First-principles data

[PBEsol on rescaled r2SCAN geometries] cubic wolfram (Im-3m, cubic), free-standing 0.6 nm diameter [110] nanowire, 8 atoms per unit cell (remark: not checked against measurements): excess energy over the bulk crystal (0 K) = 2.517 eV/atom, excess energy per nominal surface area (0 K) = 3.84 J/m²
[r2SCAN+rVV10] zinc blende GaN in which O replaces 12.5% of the anions and 4.17% of the cation sites are vacant for charge compensation, Ga46N42O6 cell at its equilibrium lattice parameters: volume per cation site = 22.54 Å³
[r2SCAN+rVV10] a free-standing (110) film of 5 cation layers cut from polar orthorhombic (Pmn21) HfO2, indexed on a 3.4 × 5.1 × 3.8 Å cell, with 4 H2O taken up on each face per 47 Å² cell (remark: this method missed its lab check): surface energy (mean of both faces, relative to the crystal and free H2O at 0 K) = -0.35 J/m², energy change from the bare film (per H2O taken up, negative if favorable) = -1.464 eV
[DD-RSH-CAM] 4H-carborundum, Cd_C defect, site 2b, first coordination shell 4 × Si, average site–Si distance 1.88 Å: distance from the Cd atom to its nearest neighbour, Si (charge +4) = 2.40 Å, displacement of the Cd atom from the lattice site (charge +4) = 0.14 Å, distance from the Cd atom to its nearest neighbour, Si (charge +3) = 2.34 Å, displacement of the Cd atom from the lattice site (charge +3) = 0.15 Å, distance from the Cd atom to its nearest neighbour, Si (charge +2) = 2.33 Å, displacement of the Cd atom from the lattice site (charge +2) = 0.12 Å
[DFT-r2SCAN] diamond cubic Si (Fd-3m), interstitial Y, net spin 2 μB at charge +1 and 3 μB at charge 0 (remark: the spin is unsure; from an extrapolated curve; such barriers missed their lab check, and real ones can be far lower): classical capture barrier from the configuration-coordinate curves (electron capture at charge +1) = 0.10 eV, classical capture barrier from the configuration-coordinate curves (hole capture at charge 0) = 1.82 eV
[ωB97X-D3(BJ)] the gas-phase ligand exchange Rh(CH2CHCH2)3 + SiCl4 → Rh(CH2CHCH2)2Cl + SiCl3CH2CHCH2: Rh-Cl distance (new bond in the first product) = 2.34 Å, Rh-Cl Mayer bond order (new bond in the first product) = 0.78, Hirshfeld charge on the Rh in the first product = 0.38 e, Si-C distance (new bond in the second product) = 1.85 Å, Si-C Mayer bond order (new bond in the second product) = 1.10, Hirshfeld charge on the Si in the second product = 0.36 e
[collision-limit rate theory on ωB97M-V//ωB97X-D3(BJ)] the gas-phase ligand exchange Cu(Me-amd) + Zn(C2H5)2 → Cu(C2H5) + Zn(Me-amd)(C2H5), Me-amd: N,N'-dimethylacetamidinate (remark: not checked against measurements; no saddle was found, and the real rate may be far lower; the pair may be trapped as a complex): log10 of an upper bound on the rate constant in cm³ molecule⁻¹ s⁻¹ (100 °C, high-pressure limit) = -9.6, log10 of an upper bound on the rate constant in cm³ molecule⁻¹ s⁻¹ (200 °C, high-pressure limit) = -9.5, log10 of an upper bound on the rate constant in cm³ molecule⁻¹ s⁻¹ (300 °C, high-pressure limit) = -9.5, log10 of an upper bound on the rate constant in cm³ molecule⁻¹ s⁻¹ (400 °C, high-pressure limit) = -9.5
[DFT-PBEsol] Cl substituting for Si at the (211) twin boundary in C11b MoSi2, A = 0.85 nm² per solute (remark: not checked against measurements): Rice-Wang change in the work of separation per solute atom (negative if embrittling) (solute at its most stable site on either fracture surface) = -3.28 eV
[LAK on r2SCAN geometries] bulk SiGe (F-43m) in which 1.56% of the germanium sites are occupied by aluminum (impurity density 3.7×10²⁰ cm⁻³), long-range-ordered alloy, regularly spaced neutral dopants, constrained to the pristine r2SCAN cell, no SO coupling (remark: not checked against measurements): band velocity relative to the undoped band's (corrected for the array's band folding, at the Fermi surface) = 0.97, spectral weight kept by the unfolded band (at the Fermi surface) = 94 %, share of the band on Al (at the Fermi surface) = 1.8 %, share of the band on the replaced atom before doping (at the Fermi surface) = 0.9 %
[harmonic transition-state theory on r2SCAN+rVV10//rev-vdW-DF2] cyclo[CH2CH2CH2CH2CH2CH2CHCH]_ads → cyclo[CH2CH2CH2CHCH2CH2CHCH]_ads + H_ads at the iridium (111) surface (remark: the same calculation in rev-vdW-DF2 missed its lab check on barriers): log10 of the forward rate constant in s⁻¹ (200 °C) = 5.3, log10 of the forward rate constant in s⁻¹ (300 °C) = 6.5, log10 of the forward rate constant in s⁻¹ (400 °C) = 7.3, log10 of the backward rate constant in s⁻¹ (300 °C, per site at unit coverages) = 4.3, log10 of the reaction probability per collision from the gas (300 °C) = 0.0
[RPBE on r2SCAN geometries] hexagonal titanium (P6_3/mmc, hexagonal), vacancy-mediated Co diffusion, Ti-site substitutional–vacancy pair, vacancy also on the Ti site (remark: the same calculation in r2SCAN missed its lab check on differences between solutes; a lower path may be missing): activation energy of diffusion with equilibrium vacancies = 2.63 eV, activation energy of diffusion at a fixed vacancy concentration = 0.55 eV
[optB88-vdW//r2SCAN+rVV10] bare (0001) face of ruthenium, reaction [C4H7O2]* + Hf(NMe2)4 → NMe2* + [C4H7O2]Hf(NMe2)3* (Hf(NMe2)4 = tetrakis(dimethylamido)hafnium) at a full inhibitor layer of butanoic acid (bound by nPrCOOH → C4H7O2* + ½ H2; 6.3 per nm²), less one molecule per cell,, A = 1.57 nm² per cell (remark: not checked against measurements; from a constrained structure, not a true saddle): transition-state energy (relative to the separated reactants) = 5.26 eV, activation barrier (from the adsorbed state) = 6.03 eV